Computed values

compound  case  functional  remark  result
amorphous HfO2 with 6.7 OH per nm²  reaction O-H* + SiMe2(nOct)(NMe2) → O-SiMe2(nOct)* + HNMe2 (SiMe2(nOct)(NMe2) = (dimethylamino)dimethyl(octyl)silane), 2.39 nm² cell, gas at 10 Pa  transition-state theory on optB88-vdW//r2SCAN+rVV10  not checked against measurements; one patch of a glass that a learned potential made  Arrhenius activation energy of desorption of the gaseous product (250 °C) 0.65 eV; log10 of the rate constant of desorption of the gaseous product in s⁻¹ (250 °C) 10.0
bare W(110) surface  reaction Hf(OtBu)4 → C16H35HfO4* + H* (by C-H scission; Hf(OtBu)4 = tetrakis(tert-butoxo)hafnium) at a full inhibitor layer of butanethiol (bound by BuSH → C4H9S* + ½ H2; 6.1 per nm²), less one molecule per cell,, surface cell area 1.48 nm²  r2SCAN+rVV10  the reference layer relaxed to a lower form  Bader charge of the reacting W atom at the transition state 0.24 e; Bader charge of the reacting C atom at the transition state -0.18 e; Bader charge of the reacting H atom at the transition state -0.24 e
2×1 reconstruction of Si(100) with one NH2 and one H coadsorbed on each dimer and NH2 at the same end of every dimer in a row  reaction N-H* + MoO2Cl2 → N-MoOCl2(OH)*, surface cell area 1.18 nm²  rev-vdW-DF2//r2SCAN+rVV10  r2SCAN+rVV10 missed its lab check on barriers; a spin crossing wasn't calculated; other bonds change too; the saddle may be that of another motion  activation barrier (from the adsorbed state) 0.49 eV; transition-state energy (relative to the separated reactants) -0.60 eV; largest barrier from a minimum on the path itself 1.38 eV
Mo(110) with a (2×1) overlayer of 0.5 ML O in threefold hollow sites  reaction Hf(NMe2)4 → C8H23HfN4* + H* (by C-H scission, on the surface's metal atoms; Hf(NMe2)4 = tetrakis(dimethylamido)hafnium) at a full inhibitor layer of butanethiol (bound by BuSH → C4H9S* + ½ H2; 5.0 per nm²), less one molecule per cell,, surface cell area 1.82 nm²  optB88-vdW//r2SCAN+rVV10  not checked against measurements; a product has no bond to the surface, and might desorb; the inhibitors move aside, over an unknown barrier; the reference layer relaxed to a lower form  reaction energy (from the separated reactants to the adsorbed products) 0.21 eV
amorphous SiO2 film surface with an areal OH density of 4.1/nm²  reaction C2H6ClSi* + H2 → C2H7ClSi + H* at a full inhibitor layer of dichlorodimethylsilane (bound by SiMe2Cl2 + H* → SiC2H6Cl* + HCl; 2.8 per nm²), at a gas pressure of 10 Pa, in a 1.45 nm² simulation cell  transition-state theory on HSE06-D3(BJ)//r2SCAN+rVV10  r2SCAN+rVV10 missed its lab check on layers' densities and losses; one patch of a glass that a learned potential made; the slab has a lower form  Arrhenius activation energy of the reaction from the adsorbed state (250 °C) 2.54 eV; log10 of the rate constant of the reaction from the adsorbed state in s⁻¹ (250 °C) -14.6; log10 of the reverse rate constant in s⁻¹ (250 °C) -2.8; log10 of the reaction probability per collision (250 °C) -27.3
bare Cu(111) surface  reaction Ru(EtCp)(NC4H4) → Ru(EtCp)* + NC4H4* (Ru(EtCp)(NC4H4) = (ethylcyclopentadienyl)(pyrrolyl)ruthenium) at a full inhibitor layer of aniline (bound by aniline → C6H6N* + ½ H2; 5.4 per nm²), less one molecule per cell,, surface cell area 1.48 nm²  rev-vdW-DF2//r2SCAN+rVV10  not checked against measurements; a higher saddle may lie on the way; a surface atom is drawn up, over an unknown barrier; from a constrained structure, not a true saddle  transition-state energy (relative to the separated reactants) 2.41 eV; activation barrier (from the adsorbed state) 2.95 eV; shift of the transition-state energy by the inhibitor (inhibited less uninhibited surface, each at its best site) 2.36 eV
bare TiN(100) surface  (1,3-cyclohexadiene)(p-cymene)ruthenium adsorbed on a full inhibitor layer of acetic acid (bound by AcOH → C2H3O2* + ½ H2; 5.6 per nm²), less one molecule per cell,, surface cell area 1.78 nm²  r2SCAN+rVV10  -  shortest distance from the molecule's H to the surface's Ti 2.51 Å; height of the precursor's Ru above the undisturbed layer's top heavy atom 1.6 Å; net Bader charge of the adsorbed molecule 0.01 e
bare Ru(0001) surface  reaction Si(OH)(OtBu)3 → C12H27O4Si* + H* (by O-H scission; Si(OH)(OtBu)3 = tris(tert-butoxy)(hydroxy)silane) at a full inhibitor layer of aniline (bound by aniline → C6H6N* + ½ H2; 1.9 per nm²), less one molecule per cell,, surface cell area 1.57 nm²  r2SCAN+rVV10  not checked against measurements; other bonds change too  reaction energy (from the separated reactants to the adsorbed products) -2.23 eV
β-Si3N4(0001) with 6.0 OH and 6.0 NH per nm², carrying the product of O-H* + Ru(EtCp)(NC4H4) → O-Ru(EtCp)* + pyrrole  H2 adsorbed, 1.50 nm² cell  transition-state theory on HSE06-D3(BJ)//r2SCAN+rVV10  not checked against measurements; the slab has a lower form  Arrhenius activation energy of molecular desorption (250 °C) 0.54 eV; log10 of the rate constant of molecular desorption in s⁻¹ (150 °C) 8.9; log10 of the rate constant of molecular desorption in s⁻¹ (250 °C) 10.1; log10 of the rate constant of molecular desorption in s⁻¹ (350 °C) 10.9; log10 of the rate constant of molecular desorption in s⁻¹ (450 °C) 11.5
amorphous RuO2 film on Ru(0001) bearing 3.8 OH/nm² (model of the native oxide on Ru)  reaction O-H* + Ru(EtCp)2 → O-Ru(EtCp)* + EtCpH (Ru(EtCp)2 = bis(ethylcyclopentadienyl)ruthenium) at a full inhibitor layer of aniline (bound by aniline + OH* → C6H6N* + H2O; 3.8 per nm²), less one molecule per cell,, surface cell area 1.57 nm²  r2SCAN+rVV10  not checked against measurements; its electronic state is in doubt; one patch of a glass that a learned potential made  transition-state energy (relative to the separated reactants) 1.13 eV; activation barrier (from the adsorbed state) 2.41 eV; shift of the transition-state energy by the inhibitor (inhibited less uninhibited surface, each at its best site) 0.85 eV; reaction energy (from the separated reactants to the adsorbed products) 0.71 eV
hydroxylated monoclinic ZrO2(-111), with 4.5 bridging OH per nm²  reaction O-H* + Zr(NMe2)4 → O-Zr(NMe2)3* + HNMe2 (Zr(NMe2)4 = tetrakis(dimethylamido)zirconium) at a full inhibitor layer of butanethiol (bound by BuSH + OH* → C4H9S* + H2O; 3.0 per nm²), less one molecule per cell,, 1.33 nm² cell  r2SCAN+rVV10  not checked against measurements; other bonds change too  reaction energy (from the separated reactants to the adsorbed products) -1.49 eV; reaction energy (from the separated reactants to the separated products) -0.77 eV
Cu2O(100) with 5.6 bridging OH per nm² (a model of copper's native oxide), carrying the product of O-H* + Mo(NMe2)4 → O-Mo(NMe2)3* + HNMe2  reaction Mo(NMe2)3* + H2 → MoH(NMe2)2* + HNMe2, at a gas pressure of 10 Pa, in a 1.43 nm² simulation cell  transition-state theory on r2SCAN+rVV10  not checked against measurements; its electronic state is in doubt  Arrhenius activation energy of the reaction from the adsorbed state (250 °C) 0.91 eV; log10 of the prefactor of the reaction from the adsorbed state in s⁻¹ (250 °C) 10.1; log10 of the rate constant of the reaction from the adsorbed state in s⁻¹ (250 °C) 1.3; log10 of the reverse rate constant in s⁻¹ (250 °C) 5.2; log10 of the reaction probability per collision (250 °C) -12.3
Co(0001) at full monolayer H* coverage on fcc sites  Mo(CO)6 adsorbed, surface cell area 0.84 nm²  transition-state theory on r2SCAN+rVV10  not checked against measurements; another reaction may be faster  log10 of the rate constant of molecular desorption in s⁻¹ (150 °C) 12.3
bare Pt(111) surface  reaction [C4H9S]* + MoCl5 → Cl* + [C4H9S]MoCl4 at a full inhibitor layer of butanethiol (bound by BuSH → C4H9S* + ½ H2; 5.4 per nm²), at a gas pressure of 10 Pa, in a 1.67 nm² simulation cell  transition-state theory on optB88-vdW//r2SCAN+rVV10  not checked against measurements; a lower path may exist; each molecule is taken to wait as the bound ion; from a constrained structure, not a true saddle; the adsorbed precursor is ionized, so this holds only at about one per cell; the top may be a constrained point on the way into the layer; with estimated vibrations  Arrhenius activation energy of the reaction from the adsorbed state (400 °C) 2.43 eV; log10 of the rate constant of the reaction from the adsorbed state in s⁻¹ (400 °C) -6.3
amorphous Ta2O5 film surface with an areal OH density of 4.7/nm²  reaction [C2H5O]* + MoCl5 → Cl* + [C2H5O]MoCl4 at a full inhibitor layer of ethanol (bound by EtOH + OH* → C2H5O* + H2O; 4.7 per nm²), less one molecule per cell,, at a gas pressure of 10 Pa, in a 1.27 nm² simulation cell  transition-state theory on rev-vdW-DF2//r2SCAN+rVV10  not checked against measurements; from a constrained structure, not a true saddle; one patch of a glass that a learned potential made; the slab has a lower form; the top may be a constrained point on the way into the layer; with estimated vibrations  Arrhenius activation energy of the reaction from the adsorbed state (400 °C) 0.79 eV; log10 of the rate constant of the reaction from the adsorbed state in s⁻¹ (400 °C) 6.0
amorphous Al2O3 film surface with an areal OH density of 7.2/nm²  reaction Mo(CO)6 → Mo(CO)5* + CO at a full inhibitor layer of octylphosphonic acid (bound by OctPO3H2 → OctPO3H2*; 4.5 per nm²), less one molecule per cell,, at a gas pressure of 10 Pa, in a 1.11 nm² simulation cell  transition-state theory on rev-vdW-DF2//r2SCAN+rVV10  not checked against measurements; a higher saddle may lie on the way; an unconfirmed saddle; one patch of a glass that a learned potential made; the reference layer relaxed to a lower form; the separated products may be too high; the slab has a lower form; with estimated vibrations  log10 of the net rate per site in s⁻¹, ignoring competing reactions (150 °C) -26.1; log10 of the net rate per site in s⁻¹, ignoring competing reactions (250 °C) -21.2; log10 of the net rate per site in s⁻¹, ignoring competing reactions (350 °C) -17.8